formula	symmetry	experiment	functional	remark	result
3C-SiC	F-43m	-	GGA-PBE	doubtful: it includes the strain energy of another functional's geometry	E − E(R3m) 0.38 meV per atom
Cr	Im-3m	bulk modulus 160.2 GPa	r²SCAN	-	bulk elastic modulus 287 GPa